DFT results

When the etch step (*O)2Si(CH3)2 + HF(g) + NH3(g) → (*O)SiF(CH3)2 + *OH + NH3(g) (HF breaking the Si-O back bond, with NH3 as the proton's relay) on a-SiO2 with 4.1 Si-CH3 groups/nm² (at the Si that starts bonded to O at 1.64, O at 1.65, C at 1.84 and C at 1.85 Å, whose 1.64 Å bond breaks, 1.45 nm² cell) is calculated with HSE06-D3(BJ)//r²SCAN+rVV10 (remark: not checked against measurements; one patch of a glass that a learned potential made; one site of one small amorphous model), the energy of co-adsorption of both molecules prior to reaction (exothermic negative) is -1.21 eV and the reaction energy E_rxn (separated reactants to separated products, best of the sites sampled) is -1.21 eV.